Computed values

InRhNbLi (F-43m) was studied in rSCAN, where its me* equals 0.32 m_0. CO2 (Pnma) (at 0.5 GPa) was studied in r²SCAN, where its me* equals 0.75 m_0.